Crystal & Space group & Method & Remark & Result \\
\hline
hexagonal PdVGe & P-62m, hexagonal & MACE-MPA-0 (machine-learned potential) & not the ground state; doubtful: it relaxed to a cell whose proportions differ from the given one's by over 8% & shear modulus (Hill average) 61.47 GPa; Young's modulus (Hill average) 162.3 GPa; elastic constant C11 230.7 GPa; elastic constant C12 105.6 GPa; elastic constant C13 128.9 GPa; elastic constant C33 171.7 GPa \\
monoclinic Nb2GaAlO8 & Cm, monoclinic & PET-MAD-S 1.6 (machine-learned potential) & - & shear modulus (Hill average) 71.00 GPa; Young's modulus (Hill average) 188.0 GPa; Poisson's ratio (Hill average) 0.324; longitudinal speed of sound in a polycrystal 7.625 km/s; transverse speed of sound in a polycrystal 3.892 km/s; elastic Debye temperature 565.2 K \\
hexagonal NbNaS2 & P63/mmc, hexagonal & PET-OMAD-S (machine-learned potential) & - & shear modulus (Hill average) 47.22 GPa; Young's modulus (Hill average) 117.6 GPa; elastic constant C11 154.9 GPa; elastic constant C12 58.05 GPa; elastic constant C13 34.94 GPa; elastic constant C33 134.0 GPa \\
hexagonal CuCdLa2Si2 & P-6m2, hexagonal & PET-OMat-S (machine-learned potential) & - & shear modulus (Hill average) 42.03 GPa; Young's modulus (Hill average) 105.5 GPa; elastic constant C11 145.2 GPa; elastic constant C12 47.14 GPa; elastic constant C13 50.72 GPa; elastic constant C33 81.80 GPa \\